Ag2 Ca3 in #127
functional: hybrid DFT (HSE06)
remark: doubtful: it includes the strain energy of another functional's geometry
ΔEf: -0.24 eV per atom